Simulation summary

[r2SCAN] Ni2Ru2Ir [P21/m]: mean ε2 over 800–2500 nm (interband only, no Drude term) = 92
[r2SCAN] PdPt4 [Immm]: mean ε2 over 800–2500 nm (interband only, no Drude term) = 56